Computed values

compound	system	method	remark	result
gaseous B(CH2Ph)Cl2⁻	doublet, anion of: (benzyl)dichloroborane	ωB97X-D3(BJ)	-	energy of zero-point vibrations 3.391 eV
gaseous MoCl4(PMe3)	name: tetrachloro(trimethylphosphine)molybdenum	ωB97X-D3(BJ)	-	energy of zero-point vibrations 3.305 eV
gaseous MoCl5(SH)	name: pentachloro(sulfanyl)molybdenum	ωB97X-D3(BJ)	-	energy of zero-point vibrations 0.481 eV; smallest harmonic wavenumber 53 cm^-1; highest normal-mode frequency (harmonic) 2731 cm^-1
gaseous As(NCO)3⁺	doublet, cation of: tris(isocyanato)arsine	ωB97X-D3(BJ)	-	energy of zero-point vibrations 1.130 eV
gaseous Rh(NMe2)	name: (dimethylamido)rhodium	ωB97X-D3(BJ)	-	energy of zero-point vibrations 2.203 eV
gaseous RuCp(allyl)(CO)⁺	doublet, cation of: (allyl)(carbonyl)(cyclopentadienyl)ruthenium	ωB97X-D3(BJ)	-	energy of zero-point vibrations 4.556 eV
gaseous WCp2	name: bis(cyclopentadienyl)tungsten	ωB97X-D3(BJ)	-	energy of zero-point vibrations 4.582 eV
gaseous P(O)H2⁻	singlet, anion of: dihydridooxophosphorus	ωB97X-D3(BJ)	-	energy of zero-point vibrations 0.502 eV
gaseous Ir(O2CH)3⁻	doublet, anion of: tris(formato)iridium	ωB97X-D3(BJ)	-	energy of zero-point vibrations 1.947 eV
gaseous MgCp(SMe)	name: (cyclopentadienyl)(methanethiolato)magnesium	ωB97X-D3(BJ)	-	energy of zero-point vibrations 3.367 eV
gaseous Ir(allyl)2	name: bis(allyl)iridium	ωB97X-D3(BJ)	-	energy of zero-point vibrations 3.890 eV
gaseous InHBr⁻	singlet, anion of: bromohydridoindium	ωB97X-D3(BJ)	-	energy of zero-point vibrations 0.120 eV
gaseous In(OAc)2	name: bis(acetato)indium	ωB97X-D3(BJ)	-	energy of zero-point vibrations 2.795 eV
gaseous La(iPrCp)2⁻	singlet, anion of: bis(isopropylcyclopentadienyl)lanthanum	ωB97X-D3(BJ)	a ground state's spin is unsure	energy of zero-point vibrations 9.160 eV
gaseous AsOBr3⁺	doublet, cation of: tribromooxoarsenic	ωB97X-D3(BJ)	-	energy of zero-point vibrations 0.154 eV; smallest harmonic wavenumber 81 cm^-1; highest normal-mode frequency (harmonic) 751 cm^-1
gaseous SnCl2(OH)2⁻	doublet, anion of: dichlorodihydroxotin	ωB97X-D3(BJ)	-	energy of zero-point vibrations 0.772 eV; smallest harmonic wavenumber 74 cm^-1; highest normal-mode frequency (harmonic) 3870 cm^-1